DFT results

Crystal, Symmetry, Method, Result
Au2TiSn, "P4/mmm, #123", r2SCAN, gold electric field gradient (V_zz) 6.05 ×10²¹ V/m²; η_Q(Au) 0.65; magnitude of the Au quadrupole coupling constant 80.1 MHz; highest nuclear quadrupole resonance frequency of gold 42.8 MHz
Rb2Hg2SnI4, "I4/mmm, #139", r2SCAN+rVV10, mercury electric field gradient (V_zz) -16.7 ×10²¹ V/m²; η_Q(Hg) 0.00
LaAgAu4, "F-43m, #216", r2SCAN, gold electric field gradient (V_zz) -22.3 ×10²¹ V/m²; η_Q(Au) 0.00; magnitude of the Au quadrupole coupling constant 296 MHz; highest nuclear quadrupole resonance frequency of gold 148 MHz
ScPt4ZnGa2, "P4/mmm, #123", r2SCAN, platinum electric field gradient (V_zz) -14.2 ×10²¹ V/m²; η_Q(Pt) 0.60